Simulation summary

At the DFT-r2SCAN level, InTaN2 [P-6m2] shows a calculated bandgap energy of 0.00 eV.
According to r²SCAN+rVV10, Li3VS4 [I-42m] has a calculated bandgap energy of 1.85 eV.
According to DFT-HSE06, KNaZn2P2 [P-3m1] has a calculated bandgap energy of 1.91 eV.
According to rev-vdW-DF2, B2 S1 Se1 [R3m] has a calculated bandgap energy of 1.83 eV.
At the DD-RSH-CAM with spin-orbit coupling level, Br3 K1 Sn1 [R-3] shows a calculated bandgap energy of 4.98 eV.
According to HSE06+D3, MoSeBr [F-43m] has a calculated bandgap energy of 1.78 eV.
According to DFT-r2SCAN, Ga3 Ge4 Rh3 [R-3m] has a calculated bandgap energy of 0.00 eV.
At the DFT-HSE06 level, Al2 Li1 N4 P1 [I-42m] shows a calculated bandgap energy of 4.38 eV.
According to DFT-HSE06, B6 Cs2 O12 Zr1 [R-3] has a calculated bandgap energy of 6.85 eV.
At the DFT-r2SCAN level, Gd3 Pb1 Pt2 Y2 [C2/m] shows a calculated bandgap energy of 0.00 eV.
In experiments on CaS (Fm-3m), the band gap is 4.43 eV (NaCl type, single crystal, 2 K, indirect, X conduction band to Γ valence band). At the evGW0 level, rock-salt CaS [Fm-3m] shows a calculated bandgap energy of 4.75 eV.
According to DFT-HSE06, Ag1 I1 Se3 [Pmna] has a calculated bandgap energy of 2.21 eV.
Experimentally, BiO2 (monoclinic, C2/c) has an optical gap of 2.0 eV (powder, UV-Vis diffuse reflectance). At the DFT-PBE level, fluorite-type BiO2 shows a calculated bandgap energy of 0.00 eV.
At the DFT-r2SCAN level, Rh5Cu3 [R-3m] shows a calculated bandgap energy of 0.00 eV.
At the DFT-r2SCAN level, C2 Ta1 Tb1 [R-3m] (remark: 4f levels left out) shows a calculated bandgap energy of 0.00 eV.
At the DFT-r2SCAN level, S2 Ta3 [P2/c] shows a calculated bandgap energy of 0.00 eV.